DFT results

Q: What does DFT-PBEsol give for an As substitutional on Sn (10-fold site) in AgPd2Sn4 [R-3m, No. 166] (1 in 16)?
A: The substitution energy is 0.39 eV.

Task: estimate the vdW-DF3-opt1 result for the (100) As2BaSc2 surface [I4/mmm, No. 139] (8.8 Å film).
Answer: calculated band gap 0.00 eV

Task: estimate the r2SCAN+D3(BJ)-ATM result for the (11-20) MoN2V surface [P-6m2, No. 187] (5.6 Å film).
Answer: work function 4.40 eV

Task: estimate the r2SCAN+rVV10 result for the (100) AlNbNiRu surface [I-4m2, No. 119] (4.0 Å film).
Answer: density of states within about 0.2 eV of the Fermi level 0.684 states/eV per atom